* Sr8CoBi3N3 (space group P4/mmm, no. 123): r2SCAN+rVV10, Reuss's bound at 300 K Reuss bulk modulus KR at room temperature (r2SCAN) 45.5 GPa